Simulation summary

| crystal | space group | method | result |
|---|---|---|---|
| Co(BF₄)F | C2/c | r2SCAN+U | mean on site force constant (Co) 212 N/m; mean on site force constant (B) 585 N/m; mean on site force constant (F) 208 N/m |
| C₁₂H₂₄INaO₆ | R3̄ | r2SCAN+rVV10 | mean on site force constant (Na) 69 N/m; mean on site force constant (H) 227 N/m; mean on site force constant (C) 818 N/m; mean on site force constant (O) 446 N/m; mean on site force constant (I) 13 N/m |
| HfH₂S | R3m | DFT-r2SCAN | mean on site force constant (Hf) 273 N/m; mean on site force constant (H) 78 N/m; mean on site force constant (S) 183 N/m |
| KCN₇ | P2₁/c | DFT-r2SCAN | mean on site force constant (K) 31 N/m; mean on site force constant (C) 824 N/m; mean on site force constant (N) 648 N/m |
| La2NI3 | C2/m | r2SCAN+rVV10 | mean on site force constant (La) 141 N/m; mean on site force constant (N) 115 N/m; mean on site force constant (I) 58 N/m |
| PtTiO4 | I41md | DFT-r2SCAN | mean on site force constant (Pt) 647 N/m; mean on site force constant (Ti) 261 N/m; mean on site force constant (O) 250 N/m |
| In₂S₃ | P6₁ | r2SCAN+rVV10 | mean on site force constant (In) 155 N/m; mean on site force constant (S) 126 N/m |
| Rb₂Ni₂TeO₆ | C2/m | r2SCAN+U | mean on site force constant (Rb) 72 N/m; mean on site force constant (Ni) 183 N/m; mean on site force constant (Te) 694 N/m; mean on site force constant (O) 199 N/m |